Formula  System  Method  Remark  NQCC C_Q for Ga-71 [MHz]
melt-quenched amorphous InGaZnO₄ (quench rate 270 K/ps)  Ga atom (bonded to 5 O; 2.71 Å from the defect) at interstitial H (charge +1; as a hydroxyl; nearest metals Ga at 2.5 Å, Zn at 2.5 Å, Ga at 2.7 Å, Ga at 3.4 Å and In at 3.4 Å)  LAK on r²SCAN geometries  such values missed their lab check; a learned potential made the glass  -10.0